Relaxed structures from a DFT study of CH2NH2 adsorbed on Pt(111)

They can include metastable forms and reference structures, such as a clean host or a free molecule. Learned potentials proposed many of the starting structures, and made any amorphous part.

A slab (CH4NPt76), relaxed in rev-vdW-DF2 with the first 38 atoms held:
82
Lattice="12.1874 0 0 -6.0937 10.5546 0 0 0 22.5" pbc="T T F"
Pt 0 0 6
Pt 4.811 0.555 6
Pt 9.622 1.111 6
Pt 2.245 1.667 6
Pt 7.056 2.222 6
Pt -0.321 2.777 6
Pt 4.49 3.333 6
Pt 9.301 3.889 6
Pt 1.924 4.444 6
Pt 6.735 5 6
Pt -0.641 5.555 6
Pt 4.169 6.111 6
Pt -3.207 6.666 6
Pt 1.604 7.222 6
Pt 6.414 7.777 6
Pt -0.962 8.333 6
Pt 3.849 8.888 6
Pt -3.528 9.444 6
Pt 1.283 9.999 6
Pt 3.207 0.37 8.283
Pt 8.018 0.926 8.283
Pt 0.641 1.481 8.283
Pt 5.452 2.037 8.283
Pt 10.263 2.592 8.283
Pt 2.886 3.148 8.283
Pt 7.697 3.703 8.283
Pt 0.321 4.259 8.283
Pt 5.132 4.814 8.283
Pt -2.245 5.37 8.283
Pt 2.566 5.925 8.283
Pt 7.377 6.481 8.283
Pt 0 7.036 8.283
Pt 4.811 7.592 8.283
Pt -2.566 8.147 8.283
Pt 2.245 8.703 8.283
Pt -5.132 9.258 8.283
Pt -0.321 9.814 8.283
Pt 4.49 10.369 8.283
Pt 1.603 0.179 10.538
Pt 6.421 0.748 10.539
Pt 11.226 1.302 10.544
Pt 3.846 1.851 10.541
Pt 1.277 2.966 10.538
Pt 6.093 3.514 10.532
Pt 3.529 4.632 10.539
Pt 0.968 5.747 10.523
Pt 5.774 6.302 10.535
Pt 3.212 7.418 10.537
Pt 0.646 8.525 10.538
Pt 5.46 9.078 10.537
Pt -1.924 9.631 10.543
Pt 2.891 10.205 10.54
Pt 8.674 2.441 10.587
Pt -1.296 4.077 10.57
Pt 8.345 5.181 10.556
Pt -1.609 6.854 10.561
Pt -4.148 7.936 10.595
Pt 0.001 0.022 12.838
Pt 4.813 0.574 12.837
Pt 9.626 1.134 12.847
Pt 2.25 1.685 12.834
Pt 7.051 2.235 12.835
Pt -0.307 2.789 12.836
Pt 4.48 3.348 12.832
Pt 1.937 4.458 12.833
Pt 6.683 5.008 12.799
Pt -0.58 5.573 12.801
Pt 4.159 6.138 12.835
Pt 1.617 7.247 12.833
Pt 6.387 7.809 12.841
Pt -0.942 8.366 12.83
Pt 3.846 8.915 12.835
Pt -3.527 9.484 12.844
Pt 1.292 10.026 12.834
Pt -3.223 6.689 12.915
Pt 9.298 3.929 12.998
N -3.1 6.07 14.948
C 9.243 4.597 14.952
H 8.379 4.13 15.439
H -1.998 4.318 15.43
H 8.223 6.383 15.402
H -2.294 6.557 15.355

A slab (CH4NPt76), relaxed in rev-vdW-DF2 with the first 38 atoms held:
82
Lattice="12.1874 0 0 -6.0937 10.5546 0 0 0 22.5" pbc="T T F"
Pt 0 0 6
Pt 4.811 0.555 6
Pt 9.622 1.111 6
Pt 2.245 1.667 6
Pt 7.056 2.222 6
Pt -0.321 2.777 6
Pt 4.49 3.333 6
Pt 9.301 3.889 6
Pt 1.924 4.444 6
Pt 6.735 5 6
Pt -0.641 5.555 6
Pt 4.169 6.111 6
Pt -3.207 6.666 6
Pt 1.604 7.222 6
Pt 6.414 7.777 6
Pt -0.962 8.333 6
Pt 3.849 8.888 6
Pt -3.528 9.444 6
Pt 1.283 9.999 6
Pt 3.207 0.37 8.283
Pt 8.018 0.926 8.283
Pt 0.641 1.481 8.283
Pt 5.452 2.037 8.283
Pt 10.263 2.592 8.283
Pt 2.886 3.148 8.283
Pt 7.697 3.703 8.283
Pt 0.321 4.259 8.283
Pt 5.132 4.814 8.283
Pt -2.245 5.37 8.283
Pt 2.566 5.925 8.283
Pt 7.377 6.481 8.283
Pt 0 7.036 8.283
Pt 4.811 7.592 8.283
Pt -2.566 8.147 8.283
Pt 2.245 8.703 8.283
Pt -5.132 9.258 8.283
Pt -0.321 9.814 8.283
Pt 4.49 10.369 8.283
Pt 6.413 0.739 10.537
Pt 11.23 1.292 10.541
Pt 8.661 2.403 10.541
Pt 6.092 3.513 10.539
Pt -1.277 4.066 10.539
Pt 3.529 4.625 10.543
Pt 8.341 5.181 10.541
Pt 0.966 5.73 10.539
Pt 5.776 6.293 10.542
Pt -1.601 6.845 10.543
Pt 3.211 7.403 10.542
Pt -4.167 7.963 10.54
Pt 0.644 8.512 10.542
Pt 5.461 9.072 10.539
Pt -1.922 9.626 10.542
Pt 2.889 10.179 10.542
Pt 1.616 0.202 10.569
Pt 3.834 1.847 10.574
Pt 1.295 2.947 10.571
Pt 4.827 0.556 12.833
Pt 9.627 1.115 12.834
Pt 7.063 2.225 12.833
Pt -0.321 2.781 12.833
Pt 4.502 3.341 12.832
Pt 9.305 3.893 12.833
Pt 1.93 4.448 12.837
Pt 6.744 5.005 12.834
Pt -0.633 5.556 12.834
Pt 4.176 6.113 12.836
Pt -3.199 6.665 12.836
Pt 1.611 7.225 12.833
Pt 6.42 7.782 12.837
Pt -0.955 8.334 12.835
Pt 3.852 8.889 12.835
Pt -3.521 9.444 12.83
Pt 1.292 10.002 12.833
Pt 6.09 10.553 12.831
Pt 2.25 1.67 13.033
C 2.258 1.627 15.18
H 1.295 2.091 15.418
H 3.12 2.259 15.42
H -4.517 10.276 15.598
H -2.817 10.434 15.604
N 2.376 0.349 15.695
